Calculated properties

When the (100) surface of KHBr2 (I4/mcm) (14.5 Å film) is calculated with HISS+SOC, the calculated energy band gap is 5.93 eV.

When a neutral N interstitial in Mg6Pd5Sn (C2/m) (24-atom cell, from the pure elements) is calculated with PBEsol, the formation energy E_f is 0.75 eV.

When the (010) facet of SrPt₂InSb (P2₁/m) (6.8-Å-thick slab) is calculated with r2SCAN, the average DOS within approximately ±0.2 eV of the Fermi level is 0.618 states/eV per atom.

We ran r²SCAN+D3(BJ) on a two-dimensional crystal of CdSbI (P2₁/m) (layer number N = 1) and found that its VBM depth below vacuum is 5.26 eV.

We ran MVS on the (100) facet of Ga₂AlP₂Sb (Imm2) (8.0-Å-thick slab) and found that its calculated minimum vertical band gap is 1.877 eV.

When the (001) surface of LaRhIn2 (Cmcm) (4.0 Å film) is calculated with r2SCAN (remark: doubtful), the average DOS within approximately ±0.2 eV of the Fermi level is 1.478 states/eV per atom.

When a neutral indium-site vacancy (site 3 of 3) in Sc₂RhIn₈ (P4/mmm) (33-atom cell, μi = μi(pure element)) is calculated with MS-B86bl (remark: doubtful: it includes the strain energy of another functional's geometry), the formation energy E_f is 1.16 eV.

When the (112̄0) facet of BaCu (R3̄m) (4.4-Å-thick slab) is calculated with SevenNet-l3i5 (machine-learned potential), the surface energy σ is 0.36 J/m^2.

When BaCuCrTeS2 (P21/m) is calculated with r2SCAN, the max. atomic spin moment ms is 3.095 μ_B and the excess enthalpy over a mechanical mixture of P21/m BaCuCrTe₃ and P21/m BaCuCrS₃ is 39.18 meV per atom.

When the (010) facet of SnGe₄C (Cm) (3.8-Å-thick slab) is calculated with PBEsol, the surface energy σ is 0.67 J/m^2.

We ran SevenNet-l3i5 (machine-learned potential) on Ba3Ta2TiO9 (P-3m1) and found that its arithmetic mean of the Voigt and Reuss shear moduli is 77.45 GPa, its Hill-averaged Young's modulus is 198.4 GPa, its elastic stiffness coefficient c11 is 253.3 GPa, its elastic stiffness coefficient c12 is 98.94 GPa, its elastic stiffness coefficient c13 is 101.1 GPa and its elastic stiffness coefficient c33 is 250.8 GPa.

When the (110) facet of Hg₂SSe (I4̄2d) (12.7-Å-thick slab) is calculated with r²SCAN+rVV10, the VBM depth below vacuum is 5.61 eV.

We ran HSEsol on the (101̄0) facet of Pd₆Sb₂P (P6̄2m) (12.0-Å-thick slab) and found that its average DOS within approximately ±0.2 eV of the Fermi level is 0.354 states/eV per atom.

When the (001) facet of Sr₅O₄ (I4/m) (10.4-Å-thick slab) is calculated with SevenNet-0 (machine-learned potential), the surface energy σ is 0.12 J/m^2.

We ran HSE06 on cobalt incorporated on the rhodium sublattice in KRhTe₂ (P3̄m1) (substituted fraction x = 1/9) and found that its calculated maximum bandgap in the neighbourhood of the Fermi energy is 0.930 eV and its calculated highest occupied to lowest unoccupied eigenvalue gap is 0.930 eV.

We ran PBEsol on CaLaCuTe₃ (P2₁/m) and found that its me* is 0.40 m0.

When Sn substituting for Zr (site 2 of 4) in Zr4NbC2N3 (R3m) (25% Sn) is calculated with HISS, the average DOS within approximately ±0.4 eV of the Fermi level is 0.138 states/eV per atom.

We ran HSE06 on O substituting for N in Ti4GaN2 (Cmcm) (25% O) and found that its average DOS within approximately ±0.4 eV of the Fermi level is 0.348 states/eV per atom.

When the (100) facet of RuCo₄Ni₂ (I4mm) (5.0-Å-thick slab) is calculated with PET-OMat-S (machine-learned potential) (remark: doubtful: the cells may differ in a second way, such as a distortion that only some of them made, so their differences needn't come from the stated change), the surface energy σ is 2.35 J/m^2.

When a neutral strontium-site vacancy in SrTaNO₂ (P4mm) (30 atoms per supercell) is calculated with r2SCAN, the calculated maximum bandgap in the neighbourhood of the Fermi energy is 1.709 eV and the calculated highest occupied to lowest unoccupied eigenvalue gap is 0.000 eV. When undoped SrTaNO2 (perovskite, I4/mcm) is measured, the band gap is 2.2 eV.

When a neutral silver-site vacancy (next to 4 Te) in AuAg₅Te₈ (I4̄) (28-atom cell, μi = μi(pure element)) is calculated with MACE-MPA-0 (machine-learned potential), the formation energy E_f is 0.01 eV.

When a two-dimensional crystal of SnAsTe₃ (R3m) (layer number N = 1) is calculated with r²SCAN+rVV10+SOC (remark: doubtful: it includes the strain energy of another functional's geometry), the formation energy from the elements is -0.03 eV atom⁻¹.

We ran HSE12s on the (010) surface of Ca2CrSbO6 (P21/c) (11.0 Å film) and found that its calculated energy band gap is 2.03 eV.

When a thin film exposing the (110) face of MnNi₃Ga (around 8 Å in thickness, indices relative to the ordered structure's axes, outermost Ni exchanged for Pt) is calculated with PBEsol (remark: doubtful: the cells may differ in a second way, such as a distortion that only some of them made, so their differences needn't come from the stated change), the average nearest-neighbor distance is 2.437 Å, the thickness between the outermost atoms is 7.267 Å and the nearest-neighbor distance between a substituted site and the rest of the film is 2.447 Å.